Simulation summary

- Ag2GeTe2S (Cmc21): DFT (r2SCAN) electron-phonon coupling strength calculated with r2SCAN at a hole concentration of 0.1 per atom 0.98, ω_log (r2SCAN, 0.1 holes/atom) 2.7 meV, anisotropic T_c at a doping of 0.1 holes per atom (r2SCAN) 2.1 K, superconducting critical temperature T_c at a hole concentration of 0.1 per atom in r2SCAN 2.0 K
- In₂SiTe (I4̄2d): DFT (r2SCAN) electron-phonon coupling strength calculated with r2SCAN at a hole concentration of 0.1 per atom 0.44, ω_log (r2SCAN, 0.1 holes/atom) 8.8 meV, anisotropic T_c at a doping of 0.1 holes per atom (r2SCAN) 0.5 K, superconducting critical temperature T_c at a hole concentration of 0.1 per atom in r2SCAN 0.5 K